Formula & Symmetry & System & Theory & Result & lab value \\
\hline
Au$_2$PbSnO$_4$ & P-3m1, #164 & - & MACE-MPA-0 (machine-learned potential) & mean atomic volume 17.1 Å³/atom & - \\
ZrWO$_5$ & I4mm, #107 & at 3 GPa & PBEsol & lattice parameter along the a axis 5.283 Å; unit-cell parameter c 9.549 Å; crystal density 4.424 g/cc; avg. NN distance r$_{NN}$ 1.859 Å; shortest Zr nearest-neighbour distance 1.986 Å; maximum distance from Zr to its first-shell neighbors 2.008 Å & - \\
Cr$_3$Ru$_3$P$_2$ & Pm, #6 & -1% biaxial strain in the (010) plane & PBEsol & lattice parameter along the a axis 4.792 Å; b lattice parameter 2.844 Å; unit-cell parameter c 7.215 Å; crystal density 8.801 g/cc; avg. NN distance r$_{NN}$ 2.317 Å; shortest Cr nearest-neighbour distance 2.249 Å & - \\
VWNbO$_6$ & Cm, #8 & - & revPBE & electronic DOS in a window of about ±0.2 eV centered on the Fermi energy 0.474 states/eV per atom; degree of spin polarisation around E$_F$ 13.78 %; largest local spin magnetic moment μ$_{spin}$ 1.374 μB & - \\
PtAl$_2$ & I4/mmm, #139 & on the lattice of CoAl2 & PBE & elastic stiffness c44 131.0 GPa & - \\
BaTiO$_3$ & Pm-3m, #221 & on the lattice of SrTiO3 & HSE06 & theoretical E$_g$ 3.30 eV & unstrained BaTiO3 (Pm-3m): band gap 3.41 eV (thermal gap from high-temperature equilibrium conductivity (above 600 C), conductivity minimum vs PO2) \\
Cr$_2$ZrTiN$_4$ & Pmm2, #25 & - & PBEsol & formation enthalpy -1.23 eV/atom & - \\
ordered GeS$_{1.25}$Te$_{0.75}$ & Cm, #8 & - & PBEsol & average of the 6 shortest interatomic distances from the Ge site 2.608 Å & - \\